Calculated properties

With DFT (PBEsol), we obtain for a (11-20)-oriented film of LaScSe2 (slab thickness of about 12 Å, indexed in the ordered cell, La atoms nearest the surface replaced with Sm) a magnetic moment per atom of 0.53 μ_B/atom. With r2SCAN meta-GGA, we obtain for the (11-20) surface of CoCu6Al (R-3m) (8.0 Å film) a magnetic moment per atom of 0.24 μ_B/atom.